Calculated properties

MgSb (magnesium antimonide) in #62 was studied in r2SCAN+rVV10, where its calculated E_gap with SO coupling equals 0.00 eV. Within r2SCAN+rVV10 shifted to the HSE06 gap, Rb₂Rh₂USe₆ (rubidium rhodium uranium selenide) in #12 is found to have an index of refraction at 589 nm for light polarized perpendicular to the ab-plane of 2.65, a refractive index at 589 nm for light polarized at 19° to b of 3.37 and a real part of the refractive index at 589 nm with the electric field 19° off the a axis of 3.54. Within r2SCAN, La₂NiPdC (lanthanum nickel palladium carbide) in #123 is found to have a C_abs/V of a small sphere in water (400–700 nm) of 19 μm²/μm³ and a C_abs/V of a small sphere in water (700–1350 nm) of 6.5 μm²/μm³. 121Sb Mössbauer spectroscopy of LaSb₂ (lanthanum diantimonide) in #14 was studied in r2SCAN+rVV10, where its average Mössbauer isomer shift (IS) referenced to InSb equals -0.47 mm/s. La2CuGa in Fm-3m was studied in r2SCAN (remark: metallic, and in good metals electrons carry most of the heat), where its ratio of bulk modulus to shear modulus equals 2.81, its longitudinal elastic wave velocity (vl) equals 3.46 km s⁻¹, its shear sound velocity equals 1.70 km s⁻¹, its average sound velocity equals 1.91 km s⁻¹, its Debye temperature (ΘD) equals 192 K and its κ_min equals 0.44 W/mK. HfFeGe (hafnium iron germanide) in #62 was studied in r2SCAN, where its DOS at the Fermi level (SOC included) equals 0.28 per eV per atom. Within r2SCAN, the Mg-Ni-In compound Mg₂Ni₃In₂ in #166 is found to have a magnesium electric field gradient (Vzz) of 1.27 ×10²¹ V/m², a ηQ(Mg) of 0.00, an unsigned quadrupole coupling constant (QCC) of Mg of 6.09 MHz, a highest nuclear quadrupole resonance frequency of magnesium of 1.83 MHz, an indium electric field gradient (Vzz) of -10.1 ×10²¹ V/m² and a ηQ(In) of 0.00. Ce₅C₂Br₉ in #62 was studied in r2SCAN+U, where its nearest-neighbour spacing d(C–C) equals 1.46 angstrom, its nearest-neighbour Ce–C distance equals 2.28 angstrom and its nearest-neighbour Ce–Br distance equals 2.90 angstrom.